First-principles data

Calculations on the (100) face of BaZrO3 (I4/mcm) (9.0 Å film) with r2SCAN meta-GGA yield an electron affinity of 2.03 eV.
With HSE06 hybrid DFT, we obtain for a 2D sheet of AlIn2GaSe4 (remark: doubtful) an electron affinity of 4.07 eV.